Computed values

Formula  Symmetry  Method  Bulk modulus [GPa]
MnNi7  Fm-3m, No. 225  r²SCAN  205
cubic Co3Se4  -  r2SCAN+rVV10  93
CaMgBi  I4/mmm  r2SCAN+rVV10  43
MgAl2Te2S2  R-3m  r2SCAN+rVV10  32
Na2Ti3Cl8  R-3m, No. 166  r2SCAN+U  25
CaMg8Cu4  I4/mmm, No. 139  r²SCAN  55
In2GeSe  I-42d, No. 122  r2SCAN+rVV10  51
SrPdIn  Pnma, No. 62  r²SCAN  58
CsCl-type MgRh  Pm-3m, No. 221  r2SCAN+rVV10  133
La2Pd3Cu2  Cmcm  r²SCAN  93
NiV11O18  P1, No. 1  r²SCAN  227
Zr4NbZn3  P4/mmm, No. 123  r²SCAN  112
Er3Pd2CuIn3  P-62m  r2SCAN+rVV10  100
HfZr2N3  P-3m1, No. 164  r²SCAN  268
ZnAlPS  R3m  r2SCAN+rVV10  85
HfAs  Fm-3m, No. 225  r²SCAN  134
ZrTi2Fe9  R-3m, No. 166  r²SCAN  155
BeInGaSe4  I-4  r²SCAN  45
ScTe5  P-1  r²SCAN  19
AgHg2InSe4  I-42m, No. 121  r2SCAN+rVV10  51
K4ZnF6  R-3c, No. 167  r²SCAN  37
Sc2InSe  P63/mmc, No. 194  r²SCAN  74
Ti4NiBi2  I4/mcm, No. 140  r2SCAN+rVV10  93
CaLa4Si3O13  P-3, No. 147  r²SCAN  125
Zr3GeO8  I-42m, No. 121  r2SCAN+rVV10  224
Ni2GaO4  Fd-3m  r²SCAN  215
YTaCo4B4  P4/mmm  r²SCAN  203
Pb6Te5  C2/m, No. 12  r2SCAN+rVV10  31
CaFe3O5  Cmcm  r2SCAN+U  170
LiBa5Nb4O15  R-3m, No. 166  r²SCAN  132
Li6Mg  R-3, No. 148  r²SCAN  16
Sc3TaN4  R-3m, No. 166  r²SCAN  245